First-principles data

[optB88-vdW//r2SCAN+rVV10] amorphous WO3 with an OH density of 4.1 nm⁻², as a model of native W oxide, reaction [C2H5O]* + MoCl5 → Cl* + [C2H5O]MoCl4 at a full inhibitor layer of ethanol (bound by EtOH + OH* → C2H5O* + H2O; 3.4 per nm²), less one molecule per cell,, A = 1.46 nm² per cell (remark: not checked against measurements; one patch of a glass that a learned potential made): reaction energy (from the separated reactants to the adsorbed products) = -0.81 eV, reaction energy (from the separated reactants to the separated products) = 0.16 eV
[optB88-vdW//r2SCAN+rVV10] Si-OH/Ge-H-terminated Si0.5Ge0.5(100), every dimer having OH on its Si and H on its Ge, on alternate sides of the row, reaction Ge-H* + Ru(EtCp)2 → Ge-Ru(EtCp)* + EtCpH (Ru(EtCp)2 = bis(ethylcyclopentadienyl)ruthenium), A = 1.22 nm² per cell (remark: not checked against measurements; one random arrangement of the alloy): reaction energy (from the separated reactants to the adsorbed products) = -0.49 eV, reaction energy (from the separated reactants to the separated products) = 1.32 eV, desorption energy of the gaseous product = 1.80 eV
[rev-vdW-DF2//r2SCAN+rVV10] pristine Cu(111), reaction SiH3(NSi2H6) → SiH3* + NSi2H6* at a full inhibitor layer of butanethiol (bound by BuSH → C4H9S* + ½ H2; 6.1 per nm²), less one molecule per cell,, A = 1.48 nm² per cell (remark: not checked against measurements; includes a rearrangement of the surface; other bonds change too; the inhibitors move aside, over an unknown barrier): reaction energy (from the separated reactants to the adsorbed products) = 1.29 eV
[optB88-vdW//r2SCAN+rVV10] hydroxylated monoclinic HfO2(-111), with 2.3 terminal OH and 2.3 bridging OH per nm², reaction Hf(NMe2)4 → Hf(NMe2)3* + NMe2* (Hf(NMe2)4 = tetrakis(dimethylamido)hafnium) at a full inhibitor layer of (dimethylamino)trimethylsilane (bound by SiMe3(NMe2) + H* → SiC3H9* + C2H7N; 3.1 per nm²), less one molecule per cell,, 1.31 nm² cell (remark: not checked against measurements; other bonds change too; the reference layer relaxed to a lower form): reaction energy (from the separated reactants to the adsorbed products) = -0.53 eV